alpha-quartz SiO$_{2}$ (P3$_{2}$21, #154), C at an interstitial site, charge -1, spin 1/2, about C1 symmetry, nucleus: O with 2 Si at 1.62 to 1.63 Å, 2.76 Å from the atom with the most spin; DD-PBE0 on HSE06 geometries; ¹⁷O isotropic hyperfine coupling constant: -4.47 MHz; oxygen-17 anisotropic hyperfine constant b, defined by A∥ = a + 2b: -2.09 MHz; ¹⁷O quadrupole coupling constant: -5.17 MHz; integrated spin magnetization in the atom's Voronoi volume: 0.012 electrons
m-HfO$_{2}$, N substituting for O paired with C substituting for O, charge 0, spin 1/2, on the O site with 4 Hf at a mean 2.20 Å and the O site with 3 Hf at a mean 2.08 Å, about C1 symmetry, nucleus: O with 3 Hf at 2.02 to 2.14 Å, 3.1 Å from the atom with the most spin; DD-PBE0 on HSE06 geometries (remark: this charge is never the stable one); ¹⁷O isotropic hyperfine coupling constant: -4.04 MHz; oxygen-17 anisotropic hyperfine constant b, defined by A∥ = a + 2b: -1.79 MHz; ¹⁷O quadrupole coupling constant: -0.82 MHz; integrated spin magnetization in the atom's Voronoi volume: 0.016 electrons